compound	symmetry	case	theory	remark	E<sub>f</sub> [eV]
Co4PtNi4	I4/mmm	neutral Ni vacancy, 27-atom cell, from the pure elements	r2SCAN+rVV10	doubtful: it includes the strain energy of another functional's geometry	1.79
orthorhombic WSSe	No. 58	V<sub>W</sub><sup>0</sup>, 24-atom supercell, referenced to the pure elements	r2SCAN+rVV10	doubtful: it includes the strain energy of another functional's geometry	5.22
tetragonal HfNi<sub>6</sub>Sn	No. 123	V<sub>Sn</sub><sup>0</sup>, 32-atom supercell, referenced to the pure elements	DFT-r2SCAN	-	3.08
tetragonal Ta<sub>2</sub>Ru<sub>3</sub>IrAl<sub>2</sub>	No. 99	V<sub>Ta</sub><sup>0</sup> (8-fold site), 32-atom supercell, referenced to the pure elements	PET-OMat-S (machine-learned potential)	-	2.84
UV2O6	P-31m	neutral H interstitial, 27-atom cell, from the pure elements	DFT-HSE06	doubtful: it includes the strain energy of another functional's geometry	-1.75
rhombohedral BaCaSbBr	No. 166	Sb<sub>i</sub><sup>0</sup>, 32-atom supercell, referenced to the pure elements	DFT-r2SCAN	-	1.17
rhombohedral MgZn<sub>6</sub>O<sub>7</sub>	No. 160	V<sub>Zn</sub><sup>0</sup> (site 5 of 6), 42-atom supercell, referenced to the pure elements	r2SCAN+D3(BJ)	doubtful: it includes the strain energy of another functional's geometry	6.21
Al8PAs7	R3	neutral Al vacancy (site 2 of 4), 64-atom cell, from the pure elements	DFT (LDA)	doubtful: it includes the strain energy of another functional's geometry	3.09
tetragonal Ba<sub>2</sub>Cu<sub>4</sub>SnSb<sub>3</sub>	No. 115	V<sub>Ba</sub><sup>0</sup>, 30-atom supercell, referenced to the pure elements	r2SCAN+D3(BJ)-ATM	-	4.17
tetragonal Mn<sub>2</sub>Co<sub>3</sub>Ni<sub>3</sub>	No. 99	Ni<sub>Co</sub><sup>0</sup> (next to 4 Co, 4 Mn and 4 Ni), 32-atom supercell, referenced to the pure elements	DFT-r2SCAN	-	-0.27
rhombohedral InGa<sub>4</sub>Al<sub>2</sub>As<sub>7</sub>	No. 160	V<sub>Ga</sub><sup>0</sup> (site 3 of 4), 42-atom supercell, referenced to the pure elements	r2SCAN+D3(BJ)-ATM	doubtful: it includes the strain energy of another functional's geometry	3.90
monoclinic Hf<sub>3</sub>Cu<sub>2</sub>Zn<sub>9</sub>	No. 12	O<sub>i</sub><sup>0</sup>, 28-atom supercell, referenced to the pure elements	DFT-HSE06	doubtful: it includes the strain energy of another functional's geometry	-2.91